DFT results

r²SCAN+rVV10 run on MoSCl in F4̄3m finished: density ρ = 4.76 g/cm³, energy above the convex hull of competing phases = -40 meV/atom, E_coh = 4.60 eV atom⁻¹
DFT-r2SCAN run on Ni₂CrWO₈ in P1 finished: density ρ = 6.67 g/cm³, E_coh = 5.36 eV atom⁻¹
DFT-r2SCAN run on FeC₂ (iron dicarbide) in P6̄m2 finished: density ρ = 5.83 g/cm³, energy above the convex hull of competing phases = 744 meV/atom, E_coh = 5.89 eV atom⁻¹, electronic DOS g(EF) = 0.07 per eV per atom
DFT-r2SCAN run on HfZrOs2 in P4/mmm finished: density ρ = 15.60 g/cm³, energy above the convex hull of competing phases = 2 meV/atom, E_coh = 7.77 eV atom⁻¹, electronic DOS g(EF) = 0.15 per eV per atom
DFT-r2SCAN run on Y4GaSe3 in Cmcm finished: density ρ = 5.75 g/cm³, energy above the convex hull of competing phases = 47 meV/atom, E_coh = 5.08 eV atom⁻¹, electronic DOS g(EF) = 0.48 per eV per atom
r²SCAN+rVV10 run on Ta9IrSb2 in P-3c1 finished: density ρ = 16.08 g/cm³, energy above the convex hull of competing phases = 64 meV/atom, E_coh = 7.59 eV atom⁻¹, electronic DOS g(EF) = 0.60 per eV per atom
DFT-r2SCAN run on Mg₂ReNi₆H₉ in P3̄1m finished: density ρ = 7.60 g/cm³, energy above the convex hull of competing phases = 176 meV/atom, E_coh = 3.30 eV atom⁻¹, electronic DOS g(EF) = 0.37 per eV per atom
DFT-r2SCAN run on Sr2Rh4IrB4 in Fmmm finished: density ρ = 8.72 g/cm³, energy above the convex hull of competing phases = 4 meV/atom, E_coh = 5.85 eV atom⁻¹, electronic DOS g(EF) = 0.37 per eV per atom